DFT results

Q: What does rev-vdW-DF2 give for the elementary step CHCHC* → C$_{2}$H$_{2}$* + C* on NiSi(111) with mixed Ni/Si termination (remark: the surface itself rearranges; a much lower path may exist)?
A: The C–C separation in the transition state of the bond undergoing scission is 2.10 Å, the TS imaginary mode frequency with a frozen slab (absolute value) is 357 cm-1, the q$_{ads}$(TS), net Bader charge is -2.94 e and the ΔE$_{ZPE}$‡ for the forward reaction is -0.09 eV.

Q: What does transition-state theory on HSE06-D3(BJ)//r2SCAN+rVV10 give for the reaction OH* + phenol → OPh* + H2O on amorphous Al2O3 with 7.2 OH per nm² (1.11 nm² cell, gas at 10 Pa) (remark: r2SCAN+rVV10 missed its lab check on sticking probabilities; includes a surface proton's move; one patch of a glass that a learned potential made; other bonds change too; the slab has a lower form)?
A: The log10(r$_{net}$ / s⁻¹) per site at 150 °C, competing reactions neglected is 1.9, the log10(r$_{net}$ / s⁻¹) per site at 250 °C, competing reactions neglected is 3.1, the log10(r$_{net}$ / s⁻¹) per site at 350 °C, competing reactions neglected is 2.4 and the log10(r$_{net}$ / s⁻¹) per site at 450 °C, competing reactions neglected is 1.9.

Task: estimate the PBEsol on HSE06 geometries result for Cu replacing Hf (CuHf) in ordered Hf$_{0.5}$Zr$_{0.5}$O$_{2}$ (No. 7) (polar orthorhombic phase, Hf and Zr in alternate (001) planes, charge +2, spin 3/2, about C1 symmetry, nucleus: Zr with 7 O at 2.02 to 2.27 Å, 4.8 Å from the atom with the most spin) (remark: hardly checked against measurements for such a metal; a lower, rearranged state exists; the isotropic part lacks core polarization).
Answer: axial hyperfine parameter b of ⁹¹Zr (defined by A∥ = a + 2b) -0.09 MHz

Task: estimate the CCSD(T)//ωB97X-D3(BJ) result for the gas-phase reaction e + RuO → Ru⁺ + O + 2e (remark: not checked against measurements; a large triples correction; includes a large, rough spin-orbit shift; an atom's spin-orbit lowering may be too small).
Answer: thermochemical threshold at 0 K 12.05 eV

Q: What does r2SCAN give for the F–vacancy complex (FO–VSn) in rutile SnO$_{2}$ (No. 136) (most favourable atomic arrangement for each defect charge) (remark: the supercell may bias an open shell's anisotropy; not checked against measurements)?
A: The dE_f/dε_∥ ((001) biaxial strain, tension positive, charge state -2, E$_{F}$ = E$_{VBM}$) is -169 meV/%, the strain derivative of the defect formation energy for uniaxial stress along [100] (tensile strain positive), charge state -2, E$_{F}$ at the VBM, minimum over defect orientations is -45 meV/% and the upper limit over orientations of the formation energy vs. tensile strain slope, uniaxial stress along [100], charge -2, Fermi energy at the valence band edge is -22 meV/%.

Q: What does r2SCAN+rVV10 give for the etch step *AuF2 + *F → AuF3(g) (the Au is an adatom, and takes F from the terrace) on Au(111) with 7.7 F/nm² on the terrace (1.16 nm^2 surface supercell) (remark: a structure isn't fully relaxed)?
A: The net Bader charge on the reacting F atom at the saddle point is -0.53 e.

Task: estimate the HSE06 on r2SCAN geometries result for a Zn atom (bonded to 4 O; 3.12 Å from the defect) at an O vacancy (charge 0; the missing O was bonded to 2 In and 1 Ga; nearest metals In at 2.0 Å, In at 2.4 Å, Ga at 2.6 Å, Zn at 3.1 Å and In at 3.8 Å) in amorphous oxide with a metal composition of In:Ga:Zn = 1:1:2 (remark: such values missed their lab check; a learned potential made the glass).
Answer: zinc-67 quadrupolar coupling C_Q -22.9 MHz

Q: What does CCSD(T)//ωB97X-D3(BJ) give for the reaction BBrI$_{2}$(g) → BBrI(g) + I(g) (remark: not checked against measurements)?
A: The ΔE$_{diss}$(0 K) is 3.29 eV.

Q: What does r2SCAN+rVV10//rev-vdW-DF2 give for the reaction CH3CH(CH3)NCHCHNC(CH2)CH3* → CH3CH(CH3)NCHCNC(CH2)CH3* + H* on Ni-terminated δ-Ni2Si(100) (axes b < a < c) (remark: not checked against measurements)?
A: The surface reaction energy ΔE, each adsorbate in its own cell is 0.37 eV.

Task: estimate the transition-state theory on optB88-vdW//r2SCAN+rVV10 result for the reaction Ge-H* + SiH2Cl2 → Ge-SiH2Cl* + HCl on H-terminated Ge(100)-(2×1), one H per surface dimer atom (1.28 nm² slab cell, gas phase at 10 Pa) (remark: r2SCAN+rVV10 missed its lab check on sticking probabilities; with estimated vibrations).
Answer: log10(r$_{net}$ / s⁻¹) per site at 150 °C, competing reactions neglected -13.7, log10(r$_{net}$ / s⁻¹) per site at 250 °C, competing reactions neglected -11.0, log10(r$_{net}$ / s⁻¹) per site at 350 °C, competing reactions neglected -9.1 and log10(r$_{net}$ / s⁻¹) per site at 450 °C, competing reactions neglected -7.7

Q: What does LAK on r2SCAN geometries give for an In atom (bonded to 5 O; 3.65 Å from the defect) at an O vacancy holding two H (charge 0; as two H on metals; the missing O was bonded to 4 In; nearest metals In at 2.1 Å, In at 2.4 Å, In at 2.7 Å, In at 2.8 Å and In at 3.5 Å) in In$_{2}$O$_{3}$ (amorphous) (remark: such values missed their lab check, which had only other elements; a learned potential made the glass; includes a lasting rearrangement of the glass)?
A: The ¹¹⁵In quadrupolar coupling constant C_Q is 221 MHz.

Task: estimate the r2SCAN result for a hydroxyl's H at interstitial H (charge -1; with two electrons trapped on metals) in amorphous phase of InGaZnO$_{4}$ (3 K/ps quench) (remark: such values missed their lab check, which had only other elements; a learned potential made the glass; some sites may ionize in a larger cell; some sites aren't minima in HSE06; most sites include a lasting rearrangement of the glass; most sites are probably less stable than at charge +1).
Answer: mean magnitude of the ²H quadrupolar coupling constant C_Q over the 4 sites whose O is bonded to 1 In and 1 Ga 0.270 MHz, mean magnitude of the ²H quadrupolar coupling constant C_Q over the 3 sites whose O is bonded to 1 In and 1 Zn 0.272 MHz and mean magnitude of the ²H quadrupolar coupling constant C_Q over the 3 sites whose O is bonded to 1 In and 2 Zn 0.212 MHz

Task: estimate the RPBE//r2SCAN+rVV10 result for the reaction MoF6 → MoF5* + F* on clean Pt(111) (simulation cell cross-section 1.07 nm²) (remark: not checked against measurements; its electronic state is in doubt).
Answer: energy of the adsorbed products relative to the separated reactants 1.50 eV

Q: What does r2SCAN give for Sc-substituted polar orthorhombic Hf$_{0.5}$Zr$_{0.5}$O$_{2}$ with Sc on 6.25% of cation sites and 1.56% of the O sites vacant to compensate it ((001) film, -1% biaxial strain, Hf$_{15}$Zr$_{15}$Sc$_{2}$O$_{63}$ SQS cell, single domain, axis 1 = long axis, axis 3 ∥ P (fluorite reference)) (remark: not checked against measurements)?
A: The effective piezoelectric coefficient d$_{33}$,f of a clamped film along the film normal is -2.08 pm/V.

Task: estimate the r2SCAN with HSE06 band edges result for Zr replacing Si (ZrSi) in alpha-Si$_{3}$N$_{4}$ (Wyckoff position 6c, coordinated by 4 N at an average distance of 1.74 Å).
Answer: ZPL energy for hole capture by the -1 charge state 5.03 eV, Franck–Condon relaxation energy on hole trapping by the -1 charge state 1.05 eV, average vibrational quantum for hole capture by a center of charge -1 85 meV, S (Huang–Rhys, lower bound) for h⁺ capture at q = -1 12.4, classical energy barrier for hole capture by multiphonon emission at charge -1 3.76 eV and free-to-bound emission linewidth at room temperature (hole capture in charge state -1) 0.73 eV

Task: estimate the ωB97M-V/C-PCM//B3LYP-D4 result for the cleavage of the Si–Cl bond in SiCl$_{2}$(OH)-Cl by aqueous HF (3 additional explicit water molecules, 1 M etchant, associative mechanism) (remark: this method missed its lab check; the change with temperature is unreliable).
Answer: log10 of the per-bond transition state theory rate in s⁻¹ at 80 °C in 1 M etchant 4.1